DFT results

hybrid DFT (HSE06) run on Br3CsIRb3 (Amm2, orthorhombic) (remark: doubtful: it includes the strain energy of another functional's geometry) finished: formation energy referenced to the Cmmm phases of Rb4Br3I and Cs4Br3I = 5.501 meV per atom